Computed values

Compound, Space group, Case, Functional, Remark, Result
BaAs3, C2/m, +1.6% biaxial strain parallel to (001), PET-OMAD-S (machine-learned potential), -, energy difference ΔE with respect to the unstrained lattice 2.910 meV atom⁻¹; ⟨σ_∥⟩ (tension positive) 1.062 GPa
As2Se3 (arsenic triselenide), P-3m1, 4 GPa, r²SCAN+D3(BJ), -, lowest optical phonon frequency at Γ (imaginary shown as negative) 74.58 1/cm
ScTiCo4, F-43m, -, PBEsol, -, volume 12.2 Å³ per atom
Au2CdSnS3Se, Cm, -, PET-MAD-S 1.6 (machine-learned potential), without LO-TO splitting, ω_max(Γ) 347 1/cm
thortveitite-type Sc2Ge2O7, C2/m, -3% biaxial strain in the (100) plane, PBEsol, -, energy difference ΔE with respect to the unstrained lattice 12.48 meV atom⁻¹; ⟨σ_∥⟩ (tension positive) -5.377 GPa
LaLuCu2O2Se2, P4mm, -, PBEsol+U, -, hole effective mass m_h* harmonically averaged over directions 0.464 m0
SnGe3Si2N8, R3m, -, PET-OMat-S (machine-learned potential), -, bulk elastic modulus 224 GPa
LaScSi, P4/nmm, -, HSE06, doubtful: it includes the strain energy of another functional's geometry, ΔH_f -0.68 eV per atom
NbTa2Mo3, Amm2, -, BEEF-vdW, -, volume 17.0 Å³ per atom
SrLaNaSSe2, Cmcm, -, vdW-DF-C09, -, electron effective mass 0.57 m0
Mg2CdHgS2Se2, Pmm2, -, mTASK, -, calculated E_g^dir 2.582 eV
Zn5Pb, R32, at the lattice parameters of Ni5Pb, r2SCAN, -, lowest optical phonon frequency at Γ (imaginary shown as negative) -27.91 1/cm
Mn2FeIn, F-43m, -, MS-B86bl, not the ground state, net spin moment 2.53 μB/atom
Nb2MoRu9, P-3m1, -, SCAN, -, density of states N(E) averaged over approximately E_F ± 0.4 eV 1.000 states/eV per atom
Ti4BN3, Pm-3m, -, r2SCAN, -, electron-phonon coupling constant λ 0.632; electronic MFP λ_e (T = 300 K) 5.655 nm
NaGaS2, P-3m1, on the lattice of NaInS2, HSE06, -, calculated band gap 2.36 eV
NaLa2TaO6, P21/c, -2.4% biaxial strain in the (010) plane, r²SCAN+SOC, -, energy difference ΔE with respect to the unstrained lattice 9.338 meV atom⁻¹; ⟨σ_∥⟩ (tension positive) -4.653 GPa
Pd3Pt3Ag2, P2/m, -, r²SCAN+D3(BJ), -, calculated band gap 0.00 eV
CsRbSb2STe3, P1, -, PET-MAD-S 1.6 (machine-learned potential), -, modulus of rigidity (Hill average) 4.23 GPa; aggregate Young's modulus Y (VRH) 11.00 GPa; maximum zone-centre vibrational frequency of the computational cell 331.7 1/cm; ΔE_mix vs. P1 Rb2Sb2STe3 and P1 Cs2Sb2STe3 -2.357 meV atom⁻¹; polycrystalline Poisson's ratio ν (Hill average) 0.300; polycrystalline longitudinal elastic wave velocity v_l 1.863 km/s
MgNiO2, Pmmm, "-4.5% uniaxial deformation along [001], cell otherwise fixed", HSE06, -, calculated band gap 4.68 eV
LaYPd2Ga2, P-3m1, -, HSE06, -, calculated band gap 0.00 eV
Sc2AgIn, Fm-3m, -, r2SCAN, -, ΔH_f -0.44 eV per atom
Mg4ZnCdO6, C2/m, -, PBEsol, -, "relative permittivity ε_r (electronic contribution, averaged over directions) 4.057; n_avg (long-wavelength limit, mean over directions) 2.014"
ScMo2B6, P6/mmm, -, PBEsol, -, lowest optical phonon frequency at Γ (imaginary shown as negative) 189.1 1/cm